{"formula": "trigonal Mo3TiC2N2", "sg": "P3m1", "case": "neutral interstitial H atom (H(i)), calculated in a cell of 32 atoms", "xc": "r2SCAN", "electronic density of states near the Fermi level (within about 0.4 eV) [states/eV per atom]": 0.297, "spin polarisation of the electronic states near the Fermi level [%]": -9.46, "total magnetic moment per cell [μB]": 2.264, "max. atomic spin moment ms [μB]": 0.373}
{"formula": "rhombohedral lead metastannate", "sg": "R-3", "case": "(11-20) slab, film thickness 8.2 Å", "xc": "r2SCAN", "E_vac − E_CBM [eV]": 3.3}